cubic Cd4Al6O12S (space group I-43m, No. 217) by r2SCAN → bulk/shear modulus ratio 3.13, P-wave velocity VP 6.21 km s⁻¹, sound velocity vT (shear mode) 2.94 km s⁻¹, mean sound speed 3.31 km s⁻¹, Debye characteristic temperature 399 K, minimum lattice thermal conductivity 1.1 W/(m K)
cubic NiPdCuZn (space group F-43m, No. 216) by r2SCAN (remark: metallic, and in good metals electrons carry most of the heat) → bulk/shear modulus ratio 3.21, P-wave velocity VP 5.02 km s⁻¹, sound velocity vT (shear mode) 2.35 km s⁻¹, mean sound speed 2.65 km s⁻¹, Debye characteristic temperature 340 K, minimum lattice thermal conductivity 1.0 W/(m K)
tetragonal LaMg2SnSi (space group I4mm, No. 107) by r2SCAN (remark: metallic, and in good metals electrons carry most of the heat) → bulk/shear modulus ratio 1.90, P-wave velocity VP 4.72 km s⁻¹, sound velocity vT (shear mode) 2.63 km s⁻¹, mean sound speed 2.93 km s⁻¹, Debye characteristic temperature 301 K, minimum lattice thermal conductivity 0.66 W/(m K)
double perovskite Ba2YSbO6 (space group Fm-3m, No. 225) by r2SCAN → bulk/shear modulus ratio 1.66, P-wave velocity VP 6.34 km s⁻¹, sound velocity vT (shear mode) 3.66 km s⁻¹, mean sound speed 4.07 km s⁻¹, Debye characteristic temperature 491 K, minimum lattice thermal conductivity 1.3 W/(m K)
orthorhombic Na2In (space group C2221, No. 20) by r2SCAN (remark: metallic, and in good metals electrons carry most of the heat) → bulk/shear modulus ratio 1.76, P-wave velocity VP 3.10 km s⁻¹, sound velocity vT (shear mode) 1.76 km s⁻¹, mean sound speed 1.96 km s⁻¹, Debye characteristic temperature 189 K, minimum lattice thermal conductivity 0.39 W/(m K)
trigonal Ag2Cr2TiSe6 (space group P-31m, No. 162) by r2SCAN → bulk/shear modulus ratio 3.34, P-wave velocity VP 3.88 km s⁻¹, sound velocity vT (shear mode) 1.79 km s⁻¹, mean sound speed 2.02 km s⁻¹, Debye characteristic temperature 218 K, minimum lattice thermal conductivity 0.54 W/(m K)
monoclinic Sr2Ir2Si2B (space group C2/m, No. 12) by r2SCAN (remark: metallic, and in good metals electrons carry most of the heat) → bulk/shear modulus ratio 1.64, P-wave velocity VP 4.13 km s⁻¹, sound velocity vT (shear mode) 2.39 km s⁻¹, mean sound speed 2.66 km s⁻¹, Debye characteristic temperature 289 K, minimum lattice thermal conductivity 0.66 W/(m K)
rhombohedral Sr3Pt7Cu2 (space group R-3m, No. 166) by r2SCAN (remark: metallic, and in good metals electrons carry most of the heat) → bulk/shear modulus ratio 2.44, P-wave velocity VP 4.05 km s⁻¹, sound velocity vT (shear mode) 2.09 km s⁻¹, mean sound speed 2.34 km s⁻¹, Debye characteristic temperature 262 K, minimum lattice thermal conductivity 0.65 W/(m K)
orthorhombic CaPd6In5 (space group Cmmm, No. 65) by r2SCAN (remark: metallic, and in good metals electrons carry most of the heat) → bulk/shear modulus ratio 3.26, P-wave velocity VP 4.09 km s⁻¹, sound velocity vT (shear mode) 1.91 km s⁻¹, mean sound speed 2.15 km s⁻¹, Debye characteristic temperature 244 K, minimum lattice thermal conductivity 0.64 W/(m K)
Ca2Ir4ZnP3 (space group P-4m2) by r2SCAN (remark: metallic, and in good metals electrons carry most of the heat) → bulk/shear modulus ratio 2.83, P-wave velocity VP 4.98 km s⁻¹, sound velocity vT (shear mode) 2.44 km s⁻¹, mean sound speed 2.74 km s⁻¹, Debye characteristic temperature 322 K, minimum lattice thermal conductivity 0.85 W/(m K)
tetragonal HoMgSn (space group I4/mmm, No. 139) by r2SCAN (remark: metallic, and in good metals electrons carry most of the heat) → bulk/shear modulus ratio 1.47, P-wave velocity VP 4.21 km s⁻¹, sound velocity vT (shear mode) 2.51 km s⁻¹, mean sound speed 2.78 km s⁻¹, Debye characteristic temperature 283 K, minimum lattice thermal conductivity 0.60 W/(m K)
hexagonal V4InC3 (space group P63/mmc, No. 194) by r2SCAN (remark: metallic, and in good metals electrons carry most of the heat) → bulk/shear modulus ratio 1.40, P-wave velocity VP 8.01 km s⁻¹, sound velocity vT (shear mode) 4.85 km s⁻¹, mean sound speed 5.36 km s⁻¹, Debye characteristic temperature 718 K, minimum lattice thermal conductivity 2.0 W/(m K)
orthorhombic ScZr5Al6 (space group Immm, No. 71) by r2SCAN (remark: metallic, and in good metals electrons carry most of the heat) → bulk/shear modulus ratio 1.76, P-wave velocity VP 6.19 km s⁻¹, sound velocity vT (shear mode) 3.52 km s⁻¹, mean sound speed 3.91 km s⁻¹, Debye characteristic temperature 435 K, minimum lattice thermal conductivity 1.0 W/(m K)
monoclinic LaMnSe3 (space group P21/c, No. 14) by r2SCAN+rVV10 → bulk/shear modulus ratio 2.31, P-wave velocity VP 3.70 km s⁻¹, sound velocity vT (shear mode) 1.94 km s⁻¹, mean sound speed 2.17 km s⁻¹, Debye characteristic temperature 217 K, minimum lattice thermal conductivity 0.47 W/(m K)
monoclinic Rh2Ga5 (space group C2/c, No. 15) by r2SCAN (remark: metallic, and in good metals electrons carry most of the heat) → bulk/shear modulus ratio 1.92, P-wave velocity VP 4.80 km s⁻¹, sound velocity vT (shear mode) 2.66 km s⁻¹, mean sound speed 2.96 km s⁻¹, Debye characteristic temperature 351 K, minimum lattice thermal conductivity 0.89 W/(m K)
monoclinic LaCoN3 (space group C2/m, No. 12) by r2SCAN → bulk/shear modulus ratio 3.65, P-wave velocity VP 4.68 km s⁻¹, sound velocity vT (shear mode) 2.10 km s⁻¹, mean sound speed 2.37 km s⁻¹, Debye characteristic temperature 281 K, minimum lattice thermal conductivity 0.79 W/(m K)
monoclinic Ni3Au2Zn4 (space group C2/m, No. 12) by r2SCAN (remark: metallic, and in good metals electrons carry most of the heat) → bulk/shear modulus ratio 3.43, P-wave velocity VP 4.36 km s⁻¹, sound velocity vT (shear mode) 2.00 km s⁻¹, mean sound speed 2.25 km s⁻¹, Debye characteristic temperature 283 K, minimum lattice thermal conductivity 0.83 W/(m K)
Pr2Ti2O7 (space group P21) by r2SCAN → bulk/shear modulus ratio 2.04, P-wave velocity VP 6.62 km s⁻¹, sound velocity vT (shear mode) 3.61 km s⁻¹, mean sound speed 4.02 km s⁻¹, Debye characteristic temperature 515 K, minimum lattice thermal conductivity 1.4 W/(m K)
SrMnIrGe2 (space group I-4m2) by r2SCAN (remark: metallic, and in good metals electrons carry most of the heat) → bulk/shear modulus ratio 1.50, P-wave velocity VP 4.29 km s⁻¹, sound velocity vT (shear mode) 2.55 km s⁻¹, mean sound speed 2.82 km s⁻¹, Debye characteristic temperature 314 K, minimum lattice thermal conductivity 0.73 W/(m K)
tetragonal Ca2La2In2N (space group I41/amd, No. 141) by r2SCAN (remark: metallic, and in good metals electrons carry most of the heat) → bulk/shear modulus ratio 1.54, P-wave velocity VP 4.31 km s⁻¹, sound velocity vT (shear mode) 2.54 km s⁻¹, mean sound speed 2.82 km s⁻¹, Debye characteristic temperature 282 K, minimum lattice thermal conductivity 0.59 W/(m K)
tetragonal BaZn2AlSi (space group I4mm, No. 107) by r2SCAN (remark: metallic, and in good metals electrons carry most of the heat) → bulk/shear modulus ratio 1.42, P-wave velocity VP 4.78 km s⁻¹, sound velocity vT (shear mode) 2.88 km s⁻¹, mean sound speed 3.18 km s⁻¹, Debye characteristic temperature 341 K, minimum lattice thermal conductivity 0.76 W/(m K)
YScAu4Ga2 (space group R-3m) by r2SCAN (remark: metallic, and in good metals electrons carry most of the heat) → bulk/shear modulus ratio 8.36, P-wave velocity VP 3.22 km s⁻¹, sound velocity vT (shear mode) 1.04 km s⁻¹, mean sound speed 1.18 km s⁻¹, Debye characteristic temperature 132 K, minimum lattice thermal conductivity 0.42 W/(m K)
Ni5S8 (space group F-43m) by r2SCAN (remark: metallic, and in good metals electrons carry most of the heat) → bulk/shear modulus ratio 2.34, P-wave velocity VP 5.61 km s⁻¹, sound velocity vT (shear mode) 2.93 km s⁻¹, mean sound speed 3.28 km s⁻¹, Debye characteristic temperature 388 K, minimum lattice thermal conductivity 1.0 W/(m K)
tetragonal Mg4PtAg3 (space group P4/mmm, No. 123) by r2SCAN (remark: metallic, and in good metals electrons carry most of the heat) → bulk/shear modulus ratio 2.41, P-wave velocity VP 4.17 km s⁻¹, sound velocity vT (shear mode) 2.15 km s⁻¹, mean sound speed 2.41 km s⁻¹, Debye characteristic temperature 278 K, minimum lattice thermal conductivity 0.70 W/(m K)
monoclinic La(CN2)F (space group P21/m, No. 11) by r2SCAN → bulk/shear modulus ratio 2.35, P-wave velocity VP 5.45 km s⁻¹, sound velocity vT (shear mode) 2.84 km s⁻¹, mean sound speed 3.18 km s⁻¹, Debye characteristic temperature 398 K, minimum lattice thermal conductivity 1.1 W/(m K)
SrPd2Zn4 (space group P42/mnm) by r2SCAN (remark: metallic, and in good metals electrons carry most of the heat) → bulk/shear modulus ratio 3.07, P-wave velocity VP 4.10 km s⁻¹, sound velocity vT (shear mode) 1.96 km s⁻¹, mean sound speed 2.20 km s⁻¹, Debye characteristic temperature 252 K, minimum lattice thermal conductivity 0.66 W/(m K)
orthorhombic Y3RuIn (space group Fmmm, No. 69) by r2SCAN (remark: metallic, and in good metals electrons carry most of the heat) → bulk/shear modulus ratio 3.25, P-wave velocity VP 3.81 km s⁻¹, sound velocity vT (shear mode) 1.78 km s⁻¹, mean sound speed 2.00 km s⁻¹, Debye characteristic temperature 202 K, minimum lattice thermal conductivity 0.47 W/(m K)
hexagonal Mg2Co12P7 (space group P-6, No. 174) by r2SCAN (remark: metallic, and in good metals electrons carry most of the heat) → bulk/shear modulus ratio 2.22, P-wave velocity VP 6.90 km s⁻¹, sound velocity vT (shear mode) 3.67 km s⁻¹, mean sound speed 4.10 km s⁻¹, Debye characteristic temperature 545 K, minimum lattice thermal conductivity 1.6 W/(m K)
Pr2Zn17 (space group R-3m) by r2SCAN (remark: metallic, and in good metals electrons carry most of the heat) → bulk/shear modulus ratio 1.46, P-wave velocity VP 4.78 km s⁻¹, sound velocity vT (shear mode) 2.86 km s⁻¹, mean sound speed 3.16 km s⁻¹, Debye characteristic temperature 374 K, minimum lattice thermal conductivity 0.92 W/(m K)
orthorhombic Zr2PdZn3 (space group Fmmm, No. 69) by r2SCAN (remark: metallic, and in good metals electrons carry most of the heat) → bulk/shear modulus ratio 2.51, P-wave velocity VP 4.75 km s⁻¹, sound velocity vT (shear mode) 2.43 km s⁻¹, mean sound speed 2.72 km s⁻¹, Debye characteristic temperature 317 K, minimum lattice thermal conductivity 0.82 W/(m K)
monoclinic Cu2ZnSiSeS3 (space group Cm, No. 8) by r2SCAN → bulk/shear modulus ratio 2.29, P-wave velocity VP 5.48 km s⁻¹, sound velocity vT (shear mode) 2.88 km s⁻¹, mean sound speed 3.22 km s⁻¹, Debye characteristic temperature 361 K, minimum lattice thermal conductivity 0.89 W/(m K)
Nb3Mo3SnSi (space group R3) by r2SCAN (remark: metallic, and in good metals electrons carry most of the heat) → bulk/shear modulus ratio 1.91, P-wave velocity VP 6.35 km s⁻¹, sound velocity vT (shear mode) 3.52 km s⁻¹, mean sound speed 3.93 km s⁻¹, Debye characteristic temperature 459 K, minimum lattice thermal conductivity 1.1 W/(m K)